| crystal | case | method | remark | formation energy with Fermi level at valence band top (charge +6) [eV] | formation energy with Fermi level at valence band top (charge +5) [eV] | formation energy with Fermi level at valence band top (charge +4) [eV] | formation energy with Fermi level at valence band top (charge +3) [eV] |
|---|---|---|---|---|---|---|---|
| YAG (yttrium aluminium garnet) | oxygen-site selenium (Se_{O}), growth conditions chosen to minimise the dopant's formation energy, chemical potentials of 0 eV (Se) and -3.04 eV (O) referenced to the elements | r2SCAN with HSE06 band edges | an unsure finite-size correction; not checked against measurements | -5.01 | -4.50 | -4.11 | -2.13 |